## film of MoN(10$\bar{1}$0) on PrSF(001)
r²SCAN+rVV10 results
shortest nearest-neighbor distance across the interface: 2.52 Å
interface dipole potential step ΔV: -0.482 eV

## film of Cu(111) on PdS(110)
r²SCAN+rVV10 results
shortest nearest-neighbor distance across the interface: 2.19 Å
interface dipole potential step ΔV: -0.827 eV